DFT results

[r2SCAN+rVV10] PbSn4SiO4(PO4)2 in Iba2: calculated E_g = 3.69 eV
[DFT (PBEsol)] WC-type ruthenium monoboride: phonon-limited resistivity along the most conductive direction at 300 K = 4.76 μΩ-cm, electrical resistivity anisotropy ratio (max/min) = 3.65, resistivity of a square wire of width 8 nm at 300 K = 10.8 μΩ-cm
[G0W0@r2SCAN] NaPdPCl6 in P-1: calculated direct–fundamental quasiparticle gap difference (G₀W₀, electron–hole interaction neglected) = 0.04 eV
[r2SCAN meta-GGA] NaCd3Sn in I4/mmm: D_calc = 6.43 g/cm^3, decomposition energy (negative if stable) = 40 meV/atom, cohesive energy of the solid = 1.60 eV/atom, DOS(E_F) = 0.32 per eV per atom
[G0W0@r2SCAN (with r2SCAN's spin-orbit coupling added)] rutile SnO2 in P42/mnm: calculated direct QP gap (G₀W₀+SOC) = 3.41 eV, calculated direct QP gap minus fundamental QP gap (G_0W_0, SOC included) = 0.00 eV
[Boltzmann equation in PET-MAD, on a structure that the potential relaxed and DFT didn't] CsTa(BO3)2 in R-3m, temperature: 300: isotropic average of the lattice thermal conductivity κ_l at 300 K from MLP-based BTE calculations = 1.85 W/mK, lattice thermal conductivity along the most conductive direction at 300 K from the Boltzmann transport equation with a machine-learned potential = 2.50 W/mK, smallest eigenvalue of κ_lat (ML potential, phonon BTE, T = 300 K) = 0.53 W/mK, highest-to-lowest directional ratio of lattice thermal conductivity κ_l at 300 K obtained by solving the BTE with a machine learning potential (MLP) = 4.76, isotopically pure mean κ_L at 300 K (MLIP, BTE) = 1.86 W/mK, phonon ⟨Γ/ω⟩ at 300 K (MLIP, BTE) = 6.5 %
[r2SCAN+rVV10] Tl2Sb2S in P31m: magnetic moment per atom = 0.00 μB/atom
[PBEsol, quasi-harmonic to first order] vanadium diphosphide in C2/m: direction-averaged linear CTE at 300 K from PBEsol = 6.7 10⁻⁶/K, DFT-PBEsol average linear TEC in the range 300–1000 K = 7.7 10⁻⁶/K, PBEsol Grüneisen parameter γ at 300 K = 1.26, thermal pressure coefficient αK_T at 300 K (PBEsol) = 3.27 MPa/K